First-principles data

TASK run on oxygen-vacancy–hydrogen complex near the interface of Al2O3-capped Al0.25Ga0.75N(0001), 0.8 Å into the amorphous Al2O3 from interface 1, the Ga face, (0001), of Al0.25Ga0.75N against Al2O3 (remark: one site in one model; the passivant doesn't stay bonded at the defect; a nearby site is lower; a lower state of another sort isn't counted; the same calculation in HSE06 missed its lab check) finished: (+3/+1) charge transition level above the VBM of Al0.25Ga0.75N = 0.64 eV